formula	system	method	remark	decimal log of the ratio of uptake rates on oxidized Cu and on SiO2 at 150 °C	decimal log of the ratio of uptake rates on oxidized Cu and on SiO2 at 250 °C	decimal log of the ratio of uptake rates on oxidized Cu and on SiO2 at 350 °C
Cu2O(100) with 5.6 bridging OH per nm² (a model of copper's native oxide) versus amorphous SiO2 with 4.1 OH per nm²	initial uptake of HfI4 with no inhibitor, precursor at 10 Pa	transition-state theory on optB88-vdW//r2SCAN+rVV10 (no better than guessing on published processes)	r2SCAN+rVV10 missed its lab check on sticking probabilities; first steps on ideal surfaces, not a film's selectivity; one patch of a glass that a learned potential made; the reference surface relaxed to a lower form; the slab has a lower form; this approach missed its lab check on selectivity; uptake on oxidised Cu may be too high	0.0	0.0	0.0